α-quartz silicon dioxide (space group No. 154), chromium interstitial (Crᵢ) by DD-RSH-CAM -> distance from the Cr atom to its nearest neighbour, O (charge -2) 1.98 Å, distance from the Cr atom to its nearest neighbour, O (charge -4) 1.95 Å
amorphous InGaZnO4 of low density (5.53 g/cm³), Ga atom (bonded to 4 O at 1.84 to 1.87 Å) (the higher in coupling of 2 such), defect-free, quenched sample 4 by LAK on r2SCAN geometries (remark: such values missed their lab check; a learned potential made the glass; the sign means little, as η is near 1) -> quadrupole coupling C_Q of ⁷¹Ga -10.3 MHz